compound & space group & method & result \\
\hline
WY2N4 & #227 & r2SCAN & density 6.99 g/cm³; cohesive energy 6.34 eV/atom \\
WGa3N5 & #4 & r2SCAN & density 6.54 g/cm³; energy above competing phases 114 meV/atom; cohesive energy 4.97 eV/atom \\